Crystal & Symmetry & Case & Method & Remark & Result \\
\hline
Ga2AsBi & I-42d & (110) face, 10.6 Å slab & HSE06 & - & electron affinity χ 3.75 eV \\
Sn4Co & P4/nbm & (100) face, 12.4 Å slab & r2SCAN+rVV10 & doubtful: it includes the strain energy of another functional's geometry & surface energy 1.03 J m⁻² \\
Pt2IrMn & P4/mmm & Mn_Pt⁰, 32-atom host supercell & HSE12s & - & electronic density of states near the Fermi level (within about 0.4 eV) 0.524 states/eV per atom; spin polarisation of the electronic states near the Fermi level 5.41 %; total magnetization of the cell 2.848 μB; maximum site-projected spin moment 4.463 μB \\
BiSnIn & I4mm & (100) face, 9.0 Å slab & r2SCAN+SOC & - & WF 4.05 eV \\